Relaxed structures from a DFT study of Be on Ga's site next to Ge on Ga's site in GaN (P63mc)

They can include metastable forms and reference structures, such as a clean host or a free molecule. Learned potentials proposed many of the starting structures, and made any amorphous part.

A periodic cell (BeGa76GeN78), relaxed in HSE06:
156
Lattice="11.1469 -2.7582 5.178 -1.5924 -8.2745 10.356 6.3697 -5.5163 -10.356" pbc="T T T"
N 7.961 -6.37 -8.384
Ga 6.353 -7.357 -7.764
N 6.372 -7.358 -5.815
N 9.563 -7.351 -5.816
N 12.766 -7.348 -5.81
N 4.782 -4.597 -5.83
Ga 6.362 -9.204 -5.167
Ga 7.964 -6.45 -5.188
Ga 4.774 -6.434 -5.181
Ga 11.169 -6.439 -5.176
N 6.359 -9.202 -3.215
N 9.551 -9.193 -3.225
N 12.741 -9.194 -3.225
N 15.927 -9.195 -3.226
N 4.776 -6.436 -3.228
N 7.961 -6.431 -3.241
N 11.154 -6.436 -3.225
N 3.186 -3.675 -3.227
N 6.375 -3.681 -3.241
Ga 7.957 -10.115 -2.587
Ga 11.147 -10.112 -2.59
Ga 14.333 -10.112 -2.592
Ga 6.365 -7.363 -2.589
Ga 9.557 -7.354 -2.593
Ga 12.753 -7.354 -2.593
Ga 15.948 -7.351 -2.621
Ga 4.776 -4.598 -2.592
Ga 7.961 -4.598 -2.585
Ga 4.773 -10.147 -2.537
N 6.267 -12.814 -0.605
N 4.779 -10.237 -0.592
N 7.961 -10.116 -0.631
N 11.145 -10.113 -0.636
N 14.333 -10.117 -0.636
N 3.193 -7.381 -0.633
N 6.364 -7.374 -0.637
N 9.552 -7.356 -0.64
N 12.741 -7.356 -0.637
N 4.773 -4.595 -0.638
N 7.96 -4.601 -0.636
N 11.143 -4.594 -0.637
N 3.165 -1.822 -0.627
Be 4.788 -11.96 -0.049
Ga 7.894 -11.959 -0.033
Ga 11.132 -11.953 -0.005
Ga 14.332 -11.958 0.008
Ga 3.219 -9.248 -0.01
Ga 6.332 -9.241 -0.012
Ga 9.548 -9.198 -0.006
Ga 12.74 -9.197 -0.001
Ga 4.775 -6.444 -0.005
Ga 7.953 -6.447 -0.001
Ga 11.146 -6.436 -0.003
Ga 14.333 -6.435 -0.006
Ga 3.177 -3.669 -0.005
Ga 6.367 -3.679 0.001
Ga 9.552 -3.674 0.01
Ga 1.565 -0.861 -0.033
N 4.834 -11.985 1.89
N 6.368 -9.192 1.95
N 9.558 -14.712 1.952
N 7.901 -11.985 1.97
N 11.129 -11.955 1.951
N 14.335 -11.962 1.961
N 3.191 -9.208 1.952
N 9.547 -9.207 1.951
N 12.74 -9.2 1.953
N 1.596 -6.439 1.951
N 4.773 -6.432 1.951
N 7.961 -6.435 1.953
N 11.146 -6.44 1.952
N 3.176 -3.664 1.953
N 6.369 -3.677 1.953
N 9.556 -3.667 1.963
Ge 6.337 -12.854 2.549
Ga 9.556 -12.884 2.591
Ga 12.737 -12.875 2.59
Ga 4.783 -10.135 2.555
Ga 7.95 -10.098 2.588
Ga 11.147 -10.116 2.589
Ga 14.335 -10.125 2.592
Ga 3.188 -7.366 2.585
Ga 6.366 -7.352 2.584
Ga 9.552 -7.357 2.586
Ga 12.741 -7.359 2.586
Ga 1.593 -4.602 2.592
Ga 4.776 -4.594 2.587
Ga 7.968 -4.591 2.592
Ga 11.145 -4.597 2.591
Ga 3.199 -1.834 2.592
Ga 6.385 -1.84 2.594
N 6.365 -12.87 4.454
N 9.554 -12.873 4.537
N 12.738 -12.872 4.539
N 1.589 -10.111 4.543
N 4.779 -10.116 4.524
N 7.961 -10.113 4.536
N 11.148 -10.116 4.541
N 3.185 -7.354 4.542
N 9.557 -7.355 4.54
N 12.742 -7.363 4.541
N 6.373 -7.348 4.539
N 1.591 -4.598 4.546
N 4.781 -4.592 4.542
N 7.98 -4.58 4.545
N 11.152 -4.6 4.547
N 14.441 -15.571 4.587
Ga 12.806 -14.714 5.169
Ga 11.158 -11.956 5.176
Ga 4.761 -11.942 5.166
Ga 7.973 -11.946 5.164
Ga 3.185 -9.194 5.172
Ga 6.366 -9.188 5.17
Ga 9.56 -9.192 5.175
Ga 12.751 -9.208 5.174
Ga 1.587 -6.441 5.185
Ga 4.777 -6.433 5.178
Ga 7.969 -6.422 5.174
Ga 11.152 -6.434 5.173
Ga 3.186 -3.681 5.179
Ga 6.382 -3.672 5.176
Ga 9.581 -3.624 5.168
N 12.757 -14.71 7.131
N 7.955 -11.958 7.111
N 11.146 -11.954 7.129
N 3.184 -9.196 7.13
N 6.367 -9.193 7.123
N 9.555 -9.193 7.126
N 1.58 -6.44 7.14
N 4.772 -6.437 7.134
N 7.962 -6.435 7.129
N 11.156 -6.428 7.129
Ga 9.554 -12.871 7.766
Ga 12.741 -12.873 7.766
Ga 1.585 -10.107 7.768
Ga 4.777 -10.112 7.764
Ga 7.959 -10.113 7.759
Ga 11.149 -10.115 7.765
Ga 3.174 -7.354 7.769
Ga 6.368 -7.354 7.768
Ga 9.554 -7.352 7.763
Ga -0.031 -7.34 7.803
N 4.774 -10.113 9.718
N 7.958 -10.117 9.708
N 11.146 -10.113 9.714
N 6.362 -7.356 9.723
N 9.552 -7.355 9.712
N 3.156 -7.349 9.73
Ga 11.144 -11.947 10.363
Ga 3.178 -9.192 10.351
Ga 6.373 -9.198 10.363
Ga 9.551 -9.196 10.352
N 11.142 -11.944 12.317
N 6.38 -9.199 12.316
N 9.551 -9.194 12.285
Ga 7.99 -10.098 12.997

A periodic cell (BeGa76GeN78), relaxed in DD-r2SCAN (18.4% exact exchange):
156
Lattice="11.0986 -2.7462 5.1569 -1.5855 -8.2385 10.3138 6.342 -5.4924 -10.3138" pbc="T T T"
N 7.927 -6.342 -8.349
Ga 6.326 -7.324 -7.731
N 6.344 -7.325 -5.791
N 9.521 -7.318 -5.791
N 12.709 -7.316 -5.786
N 4.761 -4.576 -5.806
Ga 4.753 -6.406 -5.159
Ga 7.929 -6.421 -5.165
Ga 11.12 -6.41 -5.154
Ga 6.334 -9.163 -5.145
N 6.331 -9.161 -3.202
N 9.51 -9.152 -3.211
N 12.685 -9.153 -3.212
N 15.858 -9.155 -3.212
N 4.755 -6.407 -3.215
N 7.926 -6.402 -3.227
N 11.105 -6.408 -3.211
N 3.171 -3.659 -3.213
N 6.347 -3.664 -3.227
Ga 7.922 -10.071 -2.575
Ga 11.098 -10.067 -2.579
Ga 14.271 -10.068 -2.58
Ga 6.337 -7.33 -2.578
Ga 9.515 -7.321 -2.581
Ga 12.697 -7.321 -2.581
Ga 15.878 -7.319 -2.609
Ga 4.755 -4.577 -2.581
Ga 7.926 -4.577 -2.573
Ga 4.752 -10.101 -2.527
N 6.244 -12.76 -0.604
N 4.758 -10.188 -0.59
N 7.927 -10.071 -0.627
N 11.097 -10.068 -0.633
N 14.27 -10.072 -0.633
N 3.179 -7.347 -0.63
N 6.337 -7.341 -0.633
N 9.511 -7.323 -0.636
N 12.685 -7.323 -0.634
N 4.752 -4.574 -0.635
N 7.925 -4.58 -0.633
N 11.094 -4.573 -0.633
N 3.152 -1.814 -0.623
Be 4.767 -11.907 -0.048
Ga 7.861 -11.906 -0.032
Ga 11.084 -11.9 -0.004
Ga 14.269 -11.905 0.009
Ga 3.204 -9.206 -0.009
Ga 6.305 -9.199 -0.011
Ga 9.507 -9.157 -0.004
Ga 12.684 -9.156 0
Ga 4.754 -6.415 -0.004
Ga 7.919 -6.418 0
Ga 11.097 -6.407 -0.002
Ga 14.27 -6.406 -0.005
Ga 3.163 -3.653 -0.004
Ga 6.339 -3.662 0.002
Ga 9.51 -3.657 0.011
Ga 1.558 -0.858 -0.031
N 9.516 -14.648 1.945
N 4.813 -11.932 1.887
N 11.081 -11.902 1.943
N 3.176 -9.167 1.944
N 6.34 -9.152 1.943
N 9.506 -9.166 1.944
N 12.684 -9.159 1.946
N 1.589 -6.41 1.944
N 4.752 -6.403 1.943
N 7.927 -6.406 1.946
N 11.097 -6.411 1.944
N 6.341 -3.661 1.946
N 3.162 -3.647 1.945
N 7.867 -11.932 1.963
N 14.272 -11.909 1.953
N 9.514 -3.651 1.955
Ge 6.31 -12.797 2.541
Ga 4.762 -10.09 2.546
Ga 9.515 -12.827 2.581
Ga 12.682 -12.818 2.58
Ga 7.915 -10.053 2.578
Ga 11.099 -10.071 2.58
Ga 14.272 -10.08 2.583
Ga 3.174 -7.333 2.576
Ga 6.338 -7.319 2.574
Ga 9.511 -7.324 2.577
Ga 12.685 -7.326 2.577
Ga 1.586 -4.581 2.583
Ga 4.755 -4.573 2.578
Ga 7.933 -4.571 2.583
Ga 11.096 -4.576 2.582
Ga 3.184 -1.826 2.583
Ga 6.356 -1.831 2.584
N 6.338 -12.814 4.439
N 9.512 -12.816 4.52
N 12.682 -12.815 4.521
N 1.582 -10.066 4.525
N 4.758 -10.071 4.507
N 7.926 -10.069 4.518
N 11.099 -10.071 4.523
N 3.171 -7.321 4.524
N 6.345 -7.315 4.522
N 9.515 -7.322 4.522
N 12.686 -7.331 4.523
N 1.584 -4.577 4.528
N 4.76 -4.571 4.524
N 7.945 -4.56 4.527
N 11.103 -4.579 4.53
N 14.374 -15.505 4.567
Ga 12.749 -14.649 5.149
Ga 4.74 -11.889 5.147
Ga 7.938 -11.894 5.145
Ga 9.538 -3.609 5.149
Ga 11.109 -11.904 5.156
Ga 3.171 -9.153 5.153
Ga 9.517 -9.151 5.155
Ga 12.694 -9.167 5.154
Ga 6.338 -9.147 5.151
Ga 1.58 -6.412 5.165
Ga 4.756 -6.405 5.158
Ga 7.934 -6.394 5.154
Ga 11.103 -6.406 5.153
Ga 3.172 -3.664 5.159
Ga 6.353 -3.656 5.156
N 12.701 -14.645 7.102
N 7.92 -11.905 7.083
N 11.097 -11.902 7.1
N 3.17 -9.155 7.102
N 6.34 -9.152 7.095
N 9.513 -9.153 7.098
N 1.574 -6.411 7.111
N 4.751 -6.408 7.105
N 7.927 -6.406 7.1
N 11.107 -6.399 7.101
Ga 9.512 -12.814 7.735
Ga 12.685 -12.816 7.735
Ga 1.578 -10.063 7.737
Ga 4.756 -10.068 7.733
Ga 7.925 -10.069 7.729
Ga 11.1 -10.07 7.734
Ga 3.16 -7.321 7.739
Ga 6.34 -7.321 7.737
Ga 9.513 -7.32 7.733
Ga -0.03 -7.308 7.772
N 4.753 -10.068 9.679
N 7.923 -10.072 9.669
N 11.097 -10.069 9.675
N 3.143 -7.316 9.691
N 6.335 -7.324 9.684
N 9.51 -7.322 9.673
Ga 11.095 -11.894 10.322
Ga 3.165 -9.151 10.31
Ga 6.345 -9.157 10.321
Ga 9.509 -9.155 10.311
N 9.509 -9.153 12.236
N 11.093 -11.892 12.267
N 6.352 -9.158 12.266
Ga 7.954 -10.054 12.944

A periodic cell (BeGa76GeN78), relaxed in r2SCAN:
156
Lattice="11.1433 -2.7573 5.1844 -1.5919 -8.2718 10.3687 6.3676 -5.5145 -10.3687" pbc="T T T"
N 7.958 -6.37 -8.396
Ga 6.351 -7.354 -7.772
N 6.369 -7.355 -5.822
N 9.56 -7.348 -5.823
N 12.761 -7.346 -5.817
N 4.78 -4.594 -5.838
Ga 6.359 -9.2 -5.171
Ga 4.772 -6.431 -5.185
Ga 7.961 -6.448 -5.192
Ga 11.165 -6.436 -5.18
N 6.356 -9.198 -3.219
N 9.548 -9.19 -3.229
N 12.736 -9.19 -3.23
N 15.921 -9.191 -3.23
N 4.774 -6.433 -3.233
N 7.958 -6.428 -3.244
N 11.15 -6.434 -3.229
N 3.184 -3.674 -3.231
N 6.372 -3.679 -3.244
Ga 7.954 -10.111 -2.588
Ga 11.143 -10.108 -2.591
Ga 14.328 -10.108 -2.593
Ga 6.363 -7.359 -2.59
Ga 9.554 -7.351 -2.594
Ga 12.749 -7.351 -2.594
Ga 15.942 -7.348 -2.622
Ga 4.774 -4.596 -2.593
Ga 7.958 -4.596 -2.587
Ga 4.771 -10.142 -2.538
N 6.264 -12.809 -0.607
N 4.777 -10.234 -0.593
N 7.958 -10.112 -0.632
N 11.142 -10.109 -0.638
N 14.328 -10.113 -0.637
N 3.192 -7.377 -0.634
N 6.362 -7.371 -0.638
N 9.549 -7.353 -0.641
N 12.736 -7.353 -0.639
N 4.771 -4.593 -0.639
N 7.957 -4.599 -0.637
N 11.139 -4.592 -0.638
N 3.165 -1.821 -0.628
Be 4.786 -11.955 -0.045
Ga 7.892 -11.955 -0.032
Ga 14.327 -11.953 0.01
Ga 11.129 -11.948 -0.003
Ga 3.218 -9.244 -0.009
Ga 6.33 -9.237 -0.011
Ga 9.545 -9.194 -0.004
Ga 12.735 -9.193 0.001
Ga 4.773 -6.441 -0.003
Ga 7.951 -6.444 0.001
Ga 11.142 -6.433 -0.001
Ga 14.328 -6.432 -0.004
Ga 3.176 -3.668 -0.003
Ga 6.364 -3.677 0.003
Ga 9.549 -3.672 0.012
Ga 1.565 -0.86 -0.032
N 4.829 -11.979 1.887
N 9.555 -14.707 1.954
N 7.901 -11.979 1.971
N 14.33 -11.958 1.963
N 11.126 -11.95 1.953
N 3.189 -9.204 1.953
N 6.365 -9.188 1.951
N 9.544 -9.202 1.953
N 12.735 -9.196 1.955
N 1.595 -6.436 1.953
N 4.771 -6.429 1.953
N 7.958 -6.432 1.955
N 11.142 -6.437 1.954
N 3.175 -3.662 1.955
N 6.366 -3.676 1.955
N 9.553 -3.665 1.965
Ga 9.554 -12.879 2.596
Ga 12.733 -12.87 2.595
Ge 6.334 -12.848 2.554
Ga 4.781 -10.13 2.561
Ga 7.947 -10.093 2.593
Ga 11.143 -10.111 2.594
Ga 14.329 -10.121 2.597
Ga 3.187 -7.363 2.59
Ga 9.549 -7.354 2.591
Ga 12.736 -7.356 2.592
Ga 6.364 -7.349 2.589
Ga 1.592 -4.6 2.597
Ga 4.774 -4.591 2.593
Ga 7.965 -4.589 2.597
Ga 11.141 -4.594 2.596
Ga 3.198 -1.834 2.598
Ga 6.382 -1.838 2.599
N 6.363 -12.865 4.464
N 9.551 -12.868 4.543
N 12.734 -12.867 4.544
N 1.589 -10.107 4.548
N 4.777 -10.111 4.53
N 7.958 -10.108 4.542
N 11.144 -10.112 4.546
N 3.183 -7.351 4.547
N 9.553 -7.351 4.545
N 12.737 -7.36 4.546
N 6.371 -7.345 4.545
N 4.779 -4.59 4.547
N 14.437 -15.565 4.592
N 1.59 -4.596 4.551
N 7.977 -4.578 4.55
N 11.147 -4.597 4.552
Ga 12.801 -14.709 5.177
Ga 11.154 -11.952 5.185
Ga 4.759 -11.937 5.176
Ga 7.971 -11.941 5.174
Ga 3.183 -9.19 5.181
Ga 6.363 -9.184 5.179
Ga 9.556 -9.188 5.184
Ga 12.746 -9.204 5.183
Ga 1.586 -6.438 5.194
Ga 4.775 -6.431 5.186
Ga 7.966 -6.419 5.183
Ga 11.148 -6.431 5.181
Ga 3.184 -3.679 5.187
Ga 6.379 -3.671 5.184
Ga 9.577 -3.622 5.177
N 12.752 -14.704 7.139
N 7.952 -11.953 7.12
N 11.142 -11.95 7.137
N 3.183 -9.192 7.139
N 6.365 -9.189 7.132
N 9.552 -9.19 7.135
N 1.58 -6.437 7.148
N 4.771 -6.434 7.142
N 7.959 -6.432 7.137
N 11.152 -6.425 7.138
Ga 9.551 -12.866 7.777
Ga 12.737 -12.868 7.777
Ga 1.584 -10.103 7.779
Ga 4.775 -10.108 7.775
Ga 7.957 -10.109 7.771
Ga 11.145 -10.111 7.777
Ga 3.173 -7.351 7.78
Ga 6.366 -7.351 7.779
Ga -0.03 -7.337 7.815
Ga 9.551 -7.349 7.775
N 4.772 -10.109 9.73
N 7.955 -10.113 9.72
N 11.142 -10.109 9.726
N 6.36 -7.353 9.735
N 9.549 -7.352 9.724
N 3.156 -7.346 9.741
Ga 11.14 -11.942 10.377
Ga 3.177 -9.188 10.366
Ga 6.371 -9.194 10.378
Ga 9.547 -9.192 10.367
N 11.138 -11.939 12.331
N 6.378 -9.195 12.331
N 9.548 -9.19 12.301
Ga 7.986 -10.094 13.015
